First-principles data

GLLB-SC predicts that InGaSeTe (space group P3m1) has a computed lowest direct band-gap energy E$_{dir}$ of 0.470 eV.